w-BN in P63mc; PBE+D3(BJ); static permittivity: 7; vs lab value: BN (cubic): static permittivity 7.1 (polycrystal, 298 K, hot-pressed compact of crystallites, infrared reflectivity oscillator analysis)
rock-salt LiCl in Fm-3m, +2% biaxial strain in the (110) plane, other dimensions held; GGA-PBEsol; static permittivity: 14; vs lab value: unstrained LiCl (Fm-3m): static permittivity 11.05 (static)